Computed values

α-quartz SiO₂(101̄0) with a vicinal silanol density of 7.6 nm⁻², etch step (*O)3Si(OH) + HF(g) + HF(g) → (*O)2SiF(OH) + *OH + HF(g) (HF breaking the Si-O back bond, with a second HF as the proton's relay), in-plane cell area of 1.31 nm² by HSE06-D3(BJ)//r2SCAN+rVV10 with a CCSD(T) cluster correction (remark: not checked against measurements; a better way to the gas may need less) → desorption energy of the gas-phase product 0.68 eV
hydroxylated α-Al₂O₃ (0001) with a bridging OH density of 15.3 nm⁻², reaction O-Ta(NtBu)(NEt2)2* + H2O → O-Ta(NtBu)(NEt2)(OH)* + HNEt2 (co-reactant's ligand exchange; following O-H* + Ta(NtBu)(NEt2)3 → O-Ta(NtBu)(NEt2)2* + HNEt2; the grafted Ta is bonded to one O and two OH of the surface), simulation cell of area 1.37 nm² by rev-vdW-DF2//r2SCAN+rVV10 (remark: not checked against measurements; includes a rearrangement after desorption) → desorption energy E_des of the gaseous product -0.30 eV
beta-Si₃N₄ (0001) surface, 6.0 NH₂/nm² + 6.0 NH/nm², reaction N-H* + VCl4 → N-VCl3* + HCl (first ligand exchange), surface supercell of 1.50 nm² by HSE06-D3(BJ)//r2SCAN+rVV10 with a CCSD(T) cluster correction (remark: not checked against measurements; other bonds change too) → E_des of the gaseous product 0.71 eV
hydroxylated monoclinic ZrO2(-111), with 2.3 terminal OH, 2.3 bridging OH and 2.3 H2O per nm², reaction O-H* + ZrCp(NMe2)3 → O-Zr(C5H5)(NMe2)2* + HNMe2 (first ligand exchange), 1.33 nm² cell by RPBE//r2SCAN+rVV10 (remark: not checked against measurements; includes a rearrangement after desorption) → E_des of the gaseous product -1.30 eV
bare RuO₂(110) surface, etch step *Ru + *OH + HBr(g) → *Ru-Br + H2O(g) (HBr turning OH into H2O; once the site has reacted with 1 HBr), cell area 1.18 nm² by RPBE//r2SCAN+rVV10 (remark: not checked against measurements; a better way to the gas may need less; its electronic state is in doubt; r2SCAN+rVV10's magnetism here may be an artefact) → desorption energy (E_des) of the gas-phase product 1.38 eV
Si0.5Ge0.5(100)-(2×1), with one H on each dimer atom, reaction Si-H* + Sn(NMe2)4 → Si-Sn(NMe2)3* + HNMe2 (ligand exchange on a hydrogen-ended surface), 1.22 nm² cell by HSE06-D3(BJ)//r2SCAN+rVV10 (remark: not checked against measurements; includes a rearrangement after desorption; one random arrangement of the alloy) → E_des of the gaseous product -0.20 eV